RbSc4Zr3N8 in P63/mmc
functional: r2SCAN
shear modulus G: 114 GPa
E-modulus: 281 GPa